DFT results

[DFT-r2SCAN] Zn impurity at the (20-21) symmetric tilt boundary with [1-210] tilt axis in hexagonal close-packed Ru, substitutional at the most open Ru site, one solute per 0.72 nm² (remark: this method missed its lab check): segregation energy from a substitutional site in bulk Ru (negative if bound) = -0.75 eV
[LDA on r2SCAN+rVV10 geometries] a shorted capacitor of polar (Pca21) ZrO2 (001) between Ir(111) electrodes, 8 cation planes thick, fcc Ir strained to fit the film, abrupt single-domain model, polarization counted from cubic fluorite (remark: not checked against measurements; the electrode is strained by up to 6.2%): out-of-plane electric field in the film (negative if it opposes the polarization) = -1.5 MV/cm
[r2SCAN+rVV10] rocksalt (RS) Al0.75Sc0.25N supercell with 6.25 substitutional Ca atoms per 100 cation sites and 2.08 compensating vacancies per 100 N sites, fully relaxed, single Al33Sc12Ca3N47 SQS: volume per cation site = 18.92 Å³
[HSE06 on r2SCAN+rVV10 geometries] polar o-phase (Pca21) Hf0.5Zr0.5O2 (100) film with 6 layers of metal ions and vacuum on both sides, 2 NH3 adsorbed for every 26 Å² of each face, alternately stacked Hf and Zr planes, polar direction parallel to c (remark: not checked against measurements; the lowest empty level may be a vacuum state; sensitive to the arrangement of H; the k-mesh can miss a band edge): electron affinity (polarization's positive face) = 0.59 eV, electron affinity (polarization's negative face) = 1.31 eV, computed band gap (counting any surface states) = 3.61 eV